Computed values

According to DFT (r2SCAN), SnPt9Ti2 (P4/mmm) has a Re(ε) at 633 nm of 23 and an Im(ε) at 633 nm of 38. At the DFT (r2SCAN) level, Sc2In3 (Fdd2) shows a Re(ε) at 633 nm of -1.3 and an Im(ε) at 633 nm of 17. According to DFT (r2SCAN), GaNb4B (P4/mcc) has a Re(ε) at 633 nm of 1.9 and an Im(ε) at 633 nm of 30. At the DFT (r2SCAN) level, SrLa2Zn6 (P6/mmm) shows a Re(ε) at 633 nm of -8.9 and an Im(ε) at 633 nm of 11. According to DFT (r2SCAN), Ga5Au4Y2 (Fmmm) has a Re(ε) at 633 nm of -11 and an Im(ε) at 633 nm of 30. According to r2SCAN+rVV10, La4IrS3 (Cmmm) has a Re(ε) at 633 nm of 2.6 and an Im(ε) at 633 nm of 4.5. At the DFT (r2SCAN) level, Ga3In3ZnGe2 (P-62m) shows a Re(ε) at 633 nm of -42 and an Im(ε) at 633 nm of 39. At the DFT (r2SCAN) level, Zr2CP (P63/mmc) shows a Re(ε) at 633 nm of 9.1 and an Im(ε) at 633 nm of 14. At the DFT (r2SCAN) level, Ga9Rh2 (Pc) shows a Re(ε) at 633 nm of 4.7 and an Im(ε) at 633 nm of 36. According to DFT (r2SCAN), Ru3Ta (P-6m2) has a Re(ε) at 633 nm of -1.8 and an Im(ε) at 633 nm of 51. According to DFT (r2SCAN), Y2Mg17 (R-3m) has a Re(ε) at 633 nm of -23 and an Im(ε) at 633 nm of 25. According to DFT (r2SCAN), BaPd4B (P6/mmm) has a Re(ε) at 633 nm of 3.0 and an Im(ε) at 633 nm of 14. According to DFT (r2SCAN), ZrTaMnRu (P4mm) has a Re(ε) at 633 nm of 16 and an Im(ε) at 633 nm of 28. At the DFT (r2SCAN) level, MgIrCu (Imma) shows a Re(ε) at 633 nm of -3.9 and an Im(ε) at 633 nm of 17. According to DFT (r2SCAN), V6WAl (Pm-3) has a Re(ε) at 633 nm of -7.9 and an Im(ε) at 633 nm of 27. At the DFT (r2SCAN) level, CuNiSc2C (P4/mmm) shows a Re(ε) at 633 nm of 3.0 and an Im(ε) at 633 nm of 15.